Calculated properties

SiH2F* → SiH2* + F* on Mo(111) by harmonic transition-state theory on rev-vdW-DF2 (remark: this method missed its lab check on barriers) => log10 of the rate constant of the forward reaction in s⁻¹ at 200 °C 9.1, log10 of the rate constant of the forward reaction in s⁻¹ at 300 °C 9.8, log10 of the rate constant of the forward reaction in s⁻¹ at 400 °C 10.3, log10 of the site-normalized backward rate constant in s⁻¹ at unit coverages, 300 °C 7.5
L21 Ni2ZnGe by LAK (remark: not checked against measurements) => specific Sharvin conductance, (001) plane 1.05 ×10¹⁵ S/m², specific Sharvin conductance, (110) plane 1.04 ×10¹⁵ S/m², specific Sharvin conductance, (111) plane 1.05 ×10¹⁵ S/m², ballistic conductance per area, mean over all planes 1.04 ×10¹⁵ S/m²
P in place of one Ti atom 4.6 Å below the Si/Ti-terminated C54-TiSi2(131) surface, axes a < b < c by rev-vdW-DF2 => vertical position of P above the clean surface's outermost atoms -4.39 angstrom, P offset from the lattice site 0.73 angstrom, nearest-neighbor P–Si distance 2.23 angstrom, QTAIM charge of P -1.14 e, largest shift in a host atom's position 0.27 angstrom
amorphous indium gallium zinc oxide with an atomic ratio of In:Ga:Zn = 2:2:1, O atom (bonded to 2 In, 1 Ga and 1 Zn; 3.00 Å from the defect) at interstitial H (charge +1; as a hydroxyl; nearest metals Ga at 2.3 Å, Zn at 2.6 Å, Ga at 2.9 Å, In at 3.1 Å and Ga at 3.2 Å) by HSE06 on r2SCAN geometries (remark: such values missed their lab check; a learned potential made the glass; includes a lasting rearrangement of the glass) => ¹⁷O QCC (C_Q) -2.63 MHz
5-layer stack of WSe2 in AbA BaB CbC BaB AbA stacking, sites lettered from the bottom, anions in capitals by optB86b-vdW (remark: not checked against measurements) => in-plane lattice parameter a constrained to the monolayer value 3.297 angstrom, interlayer E_bind (per interface) 25.13 meV/Å², change in electrostatic potential from the bottom vacuum to the top vacuum 0.0 mV, out-of-plane 2D polarization (positive upward) 0.000 pC/m
vacancy-compensated Mg-doped Hf0.5Zr0.5O2 (monoclinic, P21/c) with 3.12% Mg on cation sites and 1.56% vacancies on O sites, clamped to the polar phase's (001) plane at 0% biaxial strain, in its own lowest orientation, one quasi-random Zr16Hf15MgO63 cell by DFT-r2SCAN (remark: not checked against measurements) => minimum pseudocubic lattice parameter 5.049 angstrom, median of the three pseudocubic lattice parameters 5.258 angstrom, max(a_pc, b_pc, c_pc) 5.296 angstrom
amorphous In-Ga-Zn oxide (In:Ga:Zn = 4:1:1), In atom (bonded to 5 O; 3.68 Å from the defect) at an O vacancy (charge 0; the missing O was bonded to 3 In and 1 Zn; nearest metals Zn at 1.9 Å, In at 2.0 Å, In at 2.1 Å, In at 2.3 Å and In at 3.7 Å) by DFT-r2SCAN (remark: not checked against measurements; a learned potential made the glass; it may ionize in a larger cell; with the core hole its sign may differ) => ΔE_B(In 1s, initial state) with respect to the pristine-film In average -0.28 eV, change in the atom's initial-state In 1s binding energy on introducing the defect 0.12 eV
(100)-(2×1) Si0.5Ge0.5 with one F on each dimer atom, etch step F(g) → F (on the site's own Si), with the surface's Si-Si parted (the first reaction of F• near the Si-Ge back bond of (*Ge)(*Si)SiF2; once the site has reacted with 1 F2), at a site where one Si atom starts bonded to F at 1.59, F at 1.59, Si at 2.34, Ge at 2.38 Å, 1.22 nm² cell by r2SCAN+rVV10 (remark: not checked against measurements; one random arrangement of the alloy) => E(product) − E(separated reactants) -4.05 eV
reaction of [Ge(OH)5]⁻ with HF in water to give [GeF(OH)4]⁻ and H2O by PBE0-D3(BJ)/SMD//B3LYP-D4 with no outer waters (remark: not checked against measurements, and ωB97M-V/SMD's mean absolute error on binding constants is 8.1 log units) => log_10 K (25 °C) 10.1
a single Cu adatom on Cu(100) with a quarter monolayer of O by r2SCAN+rVV10 (remark: this method missed its lab check on metal adatoms; the added element's arrangement is assumed) => adatom adsorption energy, E_ads = E(slab+atom) − E(slab) − E(atom) -3.093 eV
the fourth transition state in the aqueous cleavage of the Si-O bond of SiF3-OSi(CH3)3 (a cluster model of a silylated oxide or low-k film) by H3PO4, 3 further explicit waters, etchant at 1 mol/L, associative path; at this point: Si-O breaks by B3LYP-D4/C-PCM => Si–O(leaving group) distance 3.244 angstrom, modulus of the imaginary frequency ω_i 33 cm-1
Si–C bond cleavage in Si(CH2SiH3)2(OH)-CH2SiH3 (SiC or SiCO cluster model) via acid hydrolysis with H3O⁺ in water, 3 further explicit waters, etchant at 1 mol/L, dissociative path by ωB97M-V/SMD//B3LYP-D4 (remark: this method missed its lab check; probably too high, as the hydronium must stay beside the bond) => ΔE_elec of the reactant complex vs. separated reactants -39.7 kJ mol⁻¹, electronic energy of the first transition state relative to the separated reactants (H transfer) 94.4 kJ/mol, electronic energy of the first intermediate relative to the separated reactants (with the bond whole) 71.2 kJ/mol, electronic energy of TS2 (Si-C bond cleavage and H transfer) relative to the separated reactants 80.7 kJ mol⁻¹, electronic energy of the second intermediate relative to the separated reactants (with the bond broken and nothing in its place) 64.5 kJ/mol, E_elec(TS3, H transfer) − ΣE_elec(isolated reactants) 64.1 kJ mol⁻¹